1. thermal ALD of Ru on Ru(0001) from Ru(hfac)2(CO)2, then CH3CH2I, then H2, doses: 10 Pa for 2 s then 100 Pa for 10 s then 100 Pa for 10 s, with 5 s purges, hfac: hexafluoroacetylacetonate: a mean-field microkinetic model on r²SCAN+rVV10//rev-vdW-DF2 (worse than guessing on published processes) (remark: this model missed its lab check; the model has no sink for the precursor's carbon, so any that stays limits growth; self-limited growth) net growth per cycle of ruthenium at a deposition temperature of 300 °C 1.3 atoms/nm², net growth per cycle of ruthenium at a deposition temperature of 400 °C 1.1 atoms/nm²